hybrid DFT (HSE06) predicts that ScAl2GaN4 [Cmmm] has a volume of 9.4 Å³ per atom.
hybrid DFT (HSE06) gives CuAgNiCo [No. 25] (+0.5% uniaxial strain along [001]) a density of states within about 0.2 eV of the Fermi level of 0.308 states/eV per atom, a spin polarisation near the Fermi level of -33.87 % and a largest spin moment on one atom of 2.185 μB.
DFT (r2SCAN) gives InIrS4 [No. 10] (on the lattice of IrAuS4) an elastic Debye temperature of 291.2 K.
v2-sregTM predicts that VSeS [Pm] (spins ferromagnetic) has a magnetic moment of 0.26 μB per atom.
vdW-DF-C09 predicts that ordered Mg0.25Hg0.5Zn0.25Te [No. 82] has a computed band gap of 0.66 eV.
MACE-MPA-0 (machine-learned potential) gives Hg2MgPb3Te6 [No. 65] a volume of 32.3 Å³ per atom.
hybrid DFT (HSE06) predicts that Mo3Se2S2Te2 [No. 8] (at 4.5 GPa) (remark: doubtful) has an electron effective mass of 0.53 electron masses.
DFT (LDA) predicts that SnCoPt [No. 12] (remark: doubtful: it includes the strain energy of another functional's geometry) has a formation energy of -0.07 eV per atom.
DFT (r2SCAN) gives Pd2Co8Ni [C2/m] a formation energy of 0.02 eV per atom.
hybrid DFT (HSE06) predicts that Hg2MgS3 [No. 8] (Cm order) has an energy relative to the Cc order of 2.017 meV/atom.
MS-B86bl predicts that VS3 [No. 63] (at 1 GPa) has a density of states within about 0.2 eV of the Fermi level of 0.316 states/eV per atom.
DFT (PBEsol) gives ReMnB8 [No. 10] (remark: without LO-TO splitting) a highest zone-center phonon of 972 cm⁻¹.
hybrid DFT (HSE06) predicts that HgCuAgGeTe4 [No. 82] (+1.6% uniaxial strain along [110]) has a computed band gap of 0.16 eV.
TM predicts that ordered Si0.125Ge0.875N2 [No. 148] (remark: doubtful: it includes the strain energy of another functional's geometry) has a formation energy of -0.01 eV per atom.
LDA+U predicts that MgVO3 [Cmcm] has a magnetic moment of 0.20 μB per atom.
r2SCAN0+SOC predicts that NaLi3ZrSe2S2 [Cmm2] has a computed band gap of 4.75 eV.
DFT (PBEsol) gives AuSb [No. 11] a density of states within about 0.2 eV of the Fermi level of 0.427 states/eV per atom and a mean Fermi velocity of 10.38 10⁵ m/s.
r2SCAN+D3(BJ) gives C14H4S12 [No. 2] (remark: doubtful) an electron effective mass of 2.43 electron masses.
DFT (PBEsol) predicts that ordered Cd0.2Hg0.4Zn0.4S [No. 160] has a bulk modulus of 65 GPa.
r2SCAN+D3(BJ) gives SnTe2 [No. 186] (+1.5% uniaxial strain along [0001]) a volume of 32.0 Å³ per atom.
hybrid DFT (HSE06) predicts that FeAu2In [Pmmm] (-1.5% uniaxial strain along [100]) (remark: doubtful) has a volume of 17.5 Å³ per atom.
DFT (PBEsol) predicts that Y5S6 [No. 12] (+3.38% shear strain between [010] and [001]) has a computed band gap of 0.00 eV.
hybrid DFT (HSE06) gives Zn2AuMgGe [No. 107] a lowest optical phonon at the zone centre (negative if imaginary) of 73.14 cm⁻¹.
rev-vdW-DF2 predicts that Bi3ScSb2Te9 [No. 156] (+1% uniaxial strain along [11-20], other dimensions held) has an energy relative to the unstrained cell of 0.673 meV/atom and a uniaxial stress, positive in tension of 0.662 GPa.